crystal  system  theory  remark  result
short-circuited TiB2(0001)/Zn0.67Mg0.33O(0001)/TiB2(0001) capacitor with a wurtzite film and B-terminated electrodes  thickness 8 cation layers, zigzag-chain ordering of the minority cation, TiB2 in the AlB2 structure strained to the film's in-plane lattice, single domain, abrupt interfaces  r²SCAN+rVV10  not checked against measurements; the electrode is strained by up to 7.3%; an electrode reconstructed  out-of-plane strain at the film centre with respect to bulk constrained to the same in-plane lattice 0.9 %
wurtzite Zn0.67Mg0.33O(0001) film sandwiched between two W(110) electrodes under short-circuit boundary conditions  film 8 cation planes thick with zigzag-chain ordering of the minority cation, bcc W electrode strained to the film's in-plane lattice, monodomain  r²SCAN+rVV10  not checked against measurements; the electrode is strained by up to 5.7%; an interface reacted  out-of-plane strain at the film centre with respect to bulk constrained to the same in-plane lattice 0.2 %
short-circuited oxide capacitor of tetragonal BaTiO3 (001) (P4mm) on SrRuO3(001) and under SrMoO3(001), both electrodes with SrO termination  17 cation planes thick, ending in TiO2, cubic perovskite SrRuO3 and cubic perovskite SrMoO3 strained to fit the film, abrupt single-domain model, polarized away from the top interface  r²SCAN+rVV10  not checked against measurements  out-of-plane strain at the film centre with respect to bulk constrained to the same in-plane lattice -0.3 %; average out-of-plane polar off-centering of cations relative to anions in the bulk 0.14 Å
a shorted capacitor of tetragonal (P4mm) KNbO3 (001) between Ni-ended NiAl(001) electrodes  16 cation planes thick, ending in NbO2 below and KO above, CsCl-type NiAl strained to fit the film, abrupt single-domain model, polarized toward the top interface, reached by spontaneous reversal from the opposite polarity  r²SCAN+rVV10  not checked against measurements  out-of-plane strain at the film centre with respect to bulk constrained to the same in-plane lattice -0.2 %; average out-of-plane polar off-centering of cations relative to anions in the bulk 0.14 Å
a shorted capacitor of wurtzite ZnO (0001) between Zr-ended ZrN(111) electrodes  8 cation planes thick, rock-salt ZrN strained to fit the film, single domain  r²SCAN+rVV10  not checked against measurements; an interface reacted  out-of-plane strain at the film centre with respect to bulk constrained to the same in-plane lattice -0.1 %